Os(OH)2⁻ + OH channel of dissociative attachment to Os(OH)3 in the gas phase / r2SCAN-D4//ωB97X-D3(BJ) (remark: not checked against measurements) / thermochemical onset at 0 K: 2.21 eV
gas-phase dissociative ionization e⁻ + YMe → Y + CH3⁺ + 2 e⁻ / ωB97M-V//ωB97X-D3(BJ) (remark: not checked against measurements; an atom's spin-orbit lowering may be too small) / thermochemical onset at 0 K: 12.57 eV
I-atom loss on electron ionization of gaseous SiCl3I (products: SiCl3⁺ + I + 2 e⁻) / CCSD(T)//ωB97X-D3(BJ) (remark: not checked against measurements) / thermochemical onset at 0 K: 10.89 eV
gas-phase dissociative ionization e⁻ + Hf(MeCp)2(OMe) → Hf(MeCp)(OMe) + MeCp⁺ + 2 e⁻ / B2GP-PLYP-D3(BJ)//ωB97X-D3(BJ) (remark: not checked against measurements; a ground state's spin is unsure) / thermochemical onset at 0 K: 12.44 eV
ionizing collision of an electron with a free IrOBr3 molecule producing IrOBr2 + Br⁺ + 2e / PBE0-D3(BJ)//ωB97X-D3(BJ) (remark: not checked against measurements) / thermochemical onset at 0 K: 13.54 eV
the gas-phase ion-pair formation e⁻ + MoCpCl2 → MoCl2⁻ + Cp⁺ + e⁻ / B2GP-PLYP-D3(BJ)//ωB97X-D3(BJ) (remark: not checked against measurements) / thermochemical onset at 0 K: 9.78 eV
reaction SnOI2(g) + e⁻ → SnI2(g) + O⁻(g) / r2SCAN-D4//ωB97X-D3(BJ) (remark: not checked against measurements) / thermochemical onset at 0 K: 1.23 eV
gas-phase dissociative electron attachment e⁻ + AlMe2(OMe) → AlMe2 + OCH3⁻ / B2GP-PLYP-D3(BJ)//ωB97X-D3(BJ) (remark: not checked against measurements) / thermochemical onset at 0 K: 3.51 eV